DFT results

interstitial B at the metastable form of the coincidence interface of Si-terminated NiSi2(111) with N-terminated TiN(111), one solute atom per 0.88 nm², matched at 7:12 surface cells, rotated by 10.9°, TiN strained by -2.8% and -2.8% by r²SCAN (remark: not checked against measurements; an idealized interface, with no sites tried inside the TiN; the clean interface may be only metastable) -> segregation energy from an interstitial site in bulk NiSi2 (negative if bound) (most stable site) -3.64 eV